Simulation summary

Compound, Space group, Case, Method, CBM depth below vacuum [eV]
Ga2NP, R3m, "(11-20)-oriented surface, 3.6 Å film", optB88-vdW, 3.71